Calculated properties

crystal  symmetry  theory  remark  bulk over shear modulus  longitudinal sound speed [km/s]  transverse sound speed [km/s]  mean sound speed [km/s]  Debye temperature [K]  minimum lattice thermal conductivity [W/(m K)]
Pd8Sc2Te  P4/mmm, no. 123  r2SCAN  metallic, and in good metals electrons carry most of the heat  2.53  4.82  2.45  2.75  320  0.83
ReRb2H9  P-62m, no. 189  r2SCAN  -  2.34  2.71  1.41  1.58  197  0.54
InCrAsO6  P42nm  r2SCAN+U  -  2.60  7.45  3.75  4.21  575  1.7
NbSbO5  C2/c, no. 15  r2SCAN  -  2.02  7.68  4.20  4.68  605  1.7